First-principles data

Task: estimate the PBEsol on HSE06 geometries result for B on Ge's site in α-quartz GeO2 (P3121) (charge 0, spin 1/2, about C1 symmetry, nucleus: Ge with 4 O at 1.74 Å, 4.43 Å from the atom with the most spin).
Answer: ⁷³Ge quadrupolar coupling constant 7.79 MHz and Voronoi atomic spin population ρ 0.000 electrons